First-principles data

evGW0@PBEsol run on Mg2SiTe4 in I-42m, No. 121 finished: theoretical lowest direct bandgap = 3.219 eV
MN15-L run on Ir4CoAl5 in P4/mmm, No. 123, under biaxial strain of +2.4% in the (001) plane finished: density of states within about 0.2 eV of the Fermi energy = 0.204 states/eV per atom, spin polarization near E_F = 17.04 %, maximum site-projected spin moment = 0.920 μ_B
MACE-MPA-0 (machine-learned potential) run on Rb2LiCrI6 in P-3m1, No. 164 finished: formation energy from the elements = -1.2 eV atom⁻¹
DFT-PBEsol run on Li4Sr4Bi3Sb in I4mm, -0.75% uniaxial strain along [100] (remark: doubtful) finished: directionally averaged hole effective mass (harmonic mean) = 0.184 m_0
SG4 run on TaPt2S3Se3 in Cm, +3.6% biaxial strain in the (100) plane finished: density of states within about 0.2 eV of the Fermi energy = 0.517 states/eV per atom
DFT-PBEsol run on ordered AlSe0.2S0.8 in Immm, No. 71, same cell size and shape as Sc5SeS4 finished: theoretical energy gap = 0.0 eV
DFT (LDA) run on Cd3GeTe4 in Pm-3m finished: mean atomic volume = 26 A^3/atom
DFT-HSE06 run on Cu2Nb2O7 in C2/m, No. 12 finished: formation energy from the elements = -2.0 eV atom⁻¹
DFT-PBEsol run on CoCu5 in P2/m, No. 10 finished: total magnetic moment per atom = 0.2 Bohr magnetons per atom
BEEF-vdW run on Pb2Zn3Se5 in R3m, No. 160, at a pressure of 3 GPa finished: electron effective mass = 0.73 m_0
PET-MAD-S 1.6 (machine-learned potential) run on Pb2CdSSe2 in I4mm, No. 107, under biaxial strain of +1.6% in the (001) plane finished: elastic strain energy = 4.519 meV atom⁻¹, mean in-plane stress σ_∥ (positive = tensile) = 1.633 GPa
PET-MAD-S 1.6 (machine-learned potential) run on Ta8Pt in I4/mmm, No. 139 finished: isotropic shear modulus μ (Hill approximation) = 53.63 GPa, E_Hill = 144.2 GPa, elastic stiffness coefficient c11 = 207.3 GPa, elastic stiffness coefficient c12 = 135.9 GPa, elastic stiffness coefficient c13 = 122.5 GPa, elastic stiffness coefficient c33 = 210.5 GPa